Simulation summary

1. amorphous Zr2Al2O7, reaction Zr-O + H2 → Zr-H + H-O of one molecule with one Zr-O bond, mean over 3 typical bonds: rev-vdW-DF2 on r2SCAN+rVV10 geometries (remark: the same calculation in r2SCAN+rVV10 missed its lab check on reaction energies; a learned potential made the glass; the search is unsure in glasses with a metal; at some sites the attacked bond doesn't fully break) overall reaction energy from the free gas molecule and guest-free glass to the product (negative if downhill) 1.90 eV
2. formation of Mo(CO)₆* and NH₃* from Mo(NH₃)(CO)₆* on the Mo/N-terminated (001) facet of β-phase Mo₂N: rev-vdW-DF2 (remark: this method puts whole depositions too far uphill; the program warned about an electronic state) energy of reaction with all species adsorbed separately -1.93 eV
3. amorphous La2O3, reaction La-O + H2O → La-OH + H-O of one molecule with one La-O bond, lowest found in a search over such bonds: r2SCAN on r2SCAN+rVV10 geometries (remark: the same calculation in r2SCAN+rVV10 missed its lab check on reaction energies; a learned potential made the glass; the search is unsure in glasses with a metal; the attacked bond doesn't fully break) overall reaction energy from the free gas molecule and guest-free glass to the product (negative if downhill) -1.90 eV
4. CH₃N(CH₂)CH₃* → CH₃N(CH₂)CH₂* + H* on the Al-terminated NiAl(100) surface: optB88-vdW//rev-vdW-DF2 (remark: not checked against measurements) energy of reaction with all species adsorbed separately -0.71 eV
5. AlI* → Al* + I* on Al/Co-terminated CoAl(110) with 5.5 P/nm² preadsorbed, 0.91 nm² of surface per periodic cell: r2SCAN+rVV10//rev-vdW-DF2 (remark: this method puts whole depositions too far uphill; the energy of spin polarization is rev-vdW-DF2's; the program warned about an electronic state; the slab's lower magnetic state isn't used) energy of reaction with all species adsorbed separately 0.75 eV
6. the reaction acac* + H2O* → Hacac* + OH* on Cu(111), Hacac: acetylacetone (enol), acac: acetylacetonate: rev-vdW-DF2 (remark: not checked against measurements) energy of reaction with all species adsorbed separately -0.08 eV
7. cyclo[CH(SiI₂)CHCHCHCH]* → cyclo[CH(SiI)CHCHCHCH]* + I* step on NiSi(010) (mixed Ni/Si termination, axes b < a < c): rev-vdW-DF2 (remark: not checked against measurements; a bond is so stretched that an adsorbate may be little more than its pieces) energy of reaction with all species adsorbed separately -0.24 eV
8. AlN(10-10) passivated with a single NH₂ on every outermost Al and a single H on every outermost N, etch step *Al + *NH2 + HI(g) → *Al-I + NH3(g) (HI turning NH2 into NH3), computational cell spanning 0.93 nm² in the surface plane: rev-vdW-DF2//r2SCAN+rVV10 (remark: not checked against measurements) overall reaction energy (isolated reactants to isolated products) -0.60 eV, overall reaction energy at the best site identified (reactants and products both separated) -0.69 eV